| compound | space group | functional | surface energy [J/m²] |
|---|---|---|---|
| (100) LiLu2Os surface | Fm-3m | r2SCAN+rVV10 | 1.49 |